First-principles data

Q: What does revTPSS give for B1 SrS?
A: The calculated energy band gap is 2.52 eV.
Measurements on it find a band gap of 4.1 eV (298 K).

Task: estimate the SCAN result for ZnSiN₂ in P3m1 (P = 3 GPa).
Answer: reciprocal of the direction-averaged inverse hole effective mass 0.741 m₀